{"compound": "Mg8NiRh3", "space_group": "C2/m", "method": "r²SCAN", "average nearest-neighbor distance around Rh (CN = 8) [Å]": 2.657, "average nearest-neighbor distance around Ni (CN = 8) [Å]": 2.654}